Compound  Space group  Method  Remark  Structural energy difference relative to the F4̄3m form [meV per atom]
InBi  R-3m  LDA (VWN)  doubtful: it includes the strain energy of another functional's geometry  17.88